DFT results

[r2SCAN] monoclinic EuO(OH): heat of formation = -2.40 eV atom⁻¹
[r2SCAN] Sc4PtGeO (No. 63): DOS at EF = 0.32 per eV per atom